Simulation summary

crystal & space group & system & functional & remark & ΔE$_{sub}$ [eV] \\
\hline
MgZn$_7$S$_5$Se$_3$ & No. 8 & Te on the S site (site 3 of 5), 1 in 10 & MACE-MPA-0 (machine-learned potential) & - & 0.9 \\
Ba3CaGe2O8 & P-3m1 & H substituting for O (2-fold site), 1 in 16 & SevenNet-l3i5 (machine-learned potential) & - & 3.7 \\
hexagonal Mg$_3$BN$_3$ & - & Pt on the Mg site (3-fold site), 1 in 24 & GGA-PBEsol & - & 3.8 \\
intermetallic CoNi$_2$Cu$_2$Al$_5$ & No. 99 & Pb on the Al site (next to 6 Al, 4 Co and 4 Cu), 1 in 20 & r2SCAN meta-GGA & - & 3.3 \\
Ca$_2$CuZn$_4$Si$_3$ (calcium copper zinc silicide) & No. 21 & Sb on the Si site (4-fold site), 1 in 9 & vdW-DF-cx & doubtful: it includes the strain energy of another functional's geometry & -0.1 \\
SnNb$_2$O$_6$ (tin niobium oxide) & No. 15 & Ta on the Nb site, 1 in 8 & r2SCAN+SOC & doubtful: it includes the strain energy of another functional's geometry & -0.7 \\
delafossite AgInO$_2$ & No. 166 & Re on the In site, 1 in 7 & PET-OMat-S (machine-learned potential) & - & 1.9 \\
BaH4O2I2 & C2/c & Te substituting for I, 1 in 8 & r2SCAN meta-GGA & - & 2.3 \\
ordered NbAs$_{0.5}$P$_{0.5}$ & No. 1 & Ti on the Nb site (site 1 of 4), 1 in 12 & SevenNet-l3i5 (machine-learned potential) & - & -0.4 \\
La1 O5 Si1 Y1 & Pc & point defect Sb_Si (site 1 of 2), 1 in 4 & r2SCAN+rVV10 & - & 7.0 \\
IrRhNiAl3 & P3m1 & Zn substituting for Al (next to 3 Ir, 2 Ni and 3 Rh), 1 in 18 & mBEEF & doubtful: it includes the strain energy of another functional's geometry & 1.3 \\
ordered MoS$_{0.5}$Se$_{1.5}$ & No. 25 & Cr on the Mo site (site 3 of 4), 1 in 8 & r2SCAN+rVV10 & - & 1.2 \\
delafossite CuInO$_2$ & No. 166 & Nb on the In site, 1 in 7 & HSE06 hybrid DFT & doubtful: it includes the strain energy of another functional's geometry & -0.8 \\
Hf$_4$Co$_7$Ge$_6$ (hafnium cobalt germanide) & No. 229 & Pt on the Ge site, 1 in 12 & r2SCAN meta-GGA & - & 0.6 \\
As$_2$SSe$_2$ & No. 2 & Sn on the As site (next to 3 Se), 1 in 12 & PBEsol+D3(BJ) & doubtful: it includes the strain energy of another functional's geometry & -0.5 \\
intermetallic Mg$_3$Y$_2$Cu & No. 166 & Co on the Cu site, 1 in 4 & HSE06 hybrid DFT & doubtful: it includes the strain energy of another functional's geometry & 1.7 \\
ordered Cs$_{0.5}$K$_{0.5}$O & No. 15 & Ba on the K site, 1 in 8 & MACE-MPA-0 (machine-learned potential) & - & -1.6 \\
TiMo$_3$Si$_2$C$_6$ & No. 156 & N on the C site (site 5 of 6), 1 in 24 & GGA-PBEsol & doubtful: the cells may differ in a second way, such as a distortion that only some of them made, so their differences needn't come from the stated change & -1.6 \\
Mn$_2$Co$_3$Ge (manganese cobalt germanide) & No. 164 & Ga on the Ge site, 1 in 6 & GGA-PBEsol & - & 0.0 \\
TiPd6In & P4/mmm & V substituting for Ti, 1 in 4 & GGA-PBEsol & - & 1.6 \\
Cu$_2$AlTeSe$_2$ & No. 8 & N on the Te site, 1 in 6 & GGA-PBEsol & - & 0.9 \\
Nb$_2$InC MAX phase & - & Sn on the In site, 1 in 8 & MACE-MPA-0 (machine-learned potential) & - & 0.1 \\
Cs$_2$NbOCl$_5$ & No. 107 & Br on the Cl site (site 1 of 2), 1 in 20 & r2SCAN+rVV10 & - & 0.4 \\
orthorhombic RuB$_2$ & - & Al on the Ru site, 1 in 8 & HSE06 hybrid DFT & - & 2.2 \\
MgCr$_5$Se$_8$ (magnesium chromium selenide) & No. 119 & vanadium on the Cr site (4-fold site), 1 in 10 & MACE-MPA-0 (machine-learned potential) & - & -0.1 \\
CsH$_2$I & No. 59 & Te on the I site, 1 in 8 & SevenNet-0+D3(BJ) (machine-learned potential) & - & 2.5 \\
intermetallic Au$_5$CuBi & No. 123 & Zn on the Cu site, 1 in 4 & r2SCAN+rVV10 & - & -0.4 \\
Cu$_2$ZnSiS$_2$Te$_2$ & No. 5 & Se on the S site, 1 in 8 & r2SCAN meta-GGA & - & 0.3 \\
TiMoC (titanium molybdenum carbide) & No. 160 & N on the C site (site 2 of 2), 1 in 8 & SevenNet-0 (machine-learned potential) & - & -1.3 \\
TaMo$_3$S$_7$Se & No. 156 & P on the S site (site 3 of 7), 1 in 28 & DFT-LDA & doubtful: it includes the strain energy of another functional's geometry & 2.4 \\
TiCoSi$_4$ (titanium cobalt silicide) & No. 166 & Ge on the Si site (6-fold site), 1 in 16 & GGA-PBEsol & - & 0.6 \\
MgCu$_2$SiS$_2$Se$_2$ & No. 42 & Ga on the Si site, 1 in 4 & HSE06 hybrid DFT & doubtful: it includes the strain energy of another functional's geometry & 0.5 \\